Computed values

formula & space group & method & result \\
\hline
Nb3TeIBr3Cl3 & Cm & DFT (r2SCAN) & r2SCAN electronic dielectric constant 6.38 \\
monoclinic Hf5MoN6 (131) surface & #12 & DFT (r2SCAN) & surface formation energy 1.5 J/m² \\
In4GeTe5 & I4/m & r2SCAN+rVV10 & enthalpy of formation -0.3 eV atom⁻¹ \\
cubic Gd2W3O12 & #198 & hybrid DFT (HSE06) & static k value 6 \\